α-CsSnI3 in Pm-3m
functional: PBE
formation energy: -1.06 eV/atom

ordered In0.75Ga0.25Te0.5Se0.5 in P3m1
functional: r²SCAN+D3(BJ)
lattice constant a: 4.104 Å
lattice constant c: 17.23 Å
density: 5.466 g/cm³
mean distance to the nearest neighbour: 2.684 Å
shortest distance from Te to its first shell of neighbours: 2.795 Å
longest distance from Te to its first shell of neighbours: 2.797 Å

Na3TlNi4F12 in Amm2
functional: PBE+U
volume: 12.6 Å³/atom

KPb2PCl2 in P-6m2
functional: PBE+D3(BJ)
bulk modulus: 34 GPa